Computed values

Li2TlPb in Fm-3m (on the lattice of Li2CdPb) was studied in LDA (remark: doubtful), where its density of electronic states g(E) within roughly 0.2 eV on either side of the Fermi level equals 0.424 states/eV per atom and its mean magnitude of the group velocity on the Fermi surface equals 10.66 10⁵ m/s.